Crystal & Space group & Theory & DOS within ~0.2 eV of E_F [states/eV per atom] \\
\hline
Sc3Pt2Sn3 & P-62m, no. 189 & HISS & 0.332 \\